Calculated properties

1. ZnScAlO4 (zinc scandium aluminum oxide) (Imma): r²SCAN shifted to the HSE06 gap refractive index at long wavelengths 1.87, electronic permittivity 3.50, refractive index at 589 nm 1.90, birefringence at long wavelengths 0.050, birefringence at 589 nm 0.054, Abbe number 46
2. HfZrSbAs (P-3m1): DFT (r2SCAN) colour CIELAB (L*) 73, colour CIELAB (a*) 0.00, colour CIELAB (b*) 0.00, colour CIELAB (C*) 0.00
3. W3MoTe8 (tungsten molybdenum telluride) (P-6m2): r²SCAN+rVV10 mean Bader basin volume (W) 16.8 Å³, mean Bader basin volume (Mo) 16.1 Å³, mean Bader basin volume (Te) 30.2 Å³
4. Bi3(TeO6)(BO3) (P63): DFT (r2SCAN) electron mass (in the ab plane) 0.58 m_e, electron mass (along c) 0.72 m_e